## α-cristobalite SiO2(101) slab bearing 4.9 single silanols (≡Si-OH) per square nanometer of surface, band of the antisymmetric C-H stretch of CH3 bonded to two Al (the lower in wavenumber of 2 such; one mode per cell) at the reacting site after the step O-SiMe3* + Al2Me6 → O-Al2Me5* + SiMe4 (earlier: SiMe3(NMe2) binds at O-H and loses NMe2 as HNMe2), in-plane cell area of 1.6 nm²
rev-vdW-DF2 results
remark: such values missed their lab check in r2SCAN+rVV10; the product may have lower forms
ω_harm: 3013 cm-1